First-principles data

hydrogen-terminated GaN(0001) surface, neutral Sb atom on N's site, H coverage of 3/4 monolayer, surface supercell of 1.05 nm² by RPBE//r²SCAN+rVV10 (remark: r2SCAN+rVV10 missed its lab check; includes a rearrangement of the surface) => segregation energy from the sixth to the fourth atomic layer, negative if favourable -0.58 eV